NO adsorbed on TiN(111) with a full monolayer of O at the next N lattice sites and 1/3 ML H bonded to the O, adsorbed as the whole molecule, 1.08 per square nanometre by rev-vdW-DF2 (remark: an idealized termination; a bond of the surface opens) -> shortest O_ads–Ti_surf bond distance 1.87 Å
SOCl$_2$ adsorbed on a bare TiSi$_2$ (C54) (001) slab, coverage 0.64 per nm², reacted: split into S (on Si and Ti), O (on Si and Ti) and 2 × Cl (on Ti), 1 S-O and 2 S-Cl bonds opened by optB88-vdW (remark: the slab relaxes otherwise than in r2SCAN+rVV10; the thin slab distorts; the surface is metastable, as it has a lower form) -> shortest O_ads–Ti_surf bond distance 1.89 Å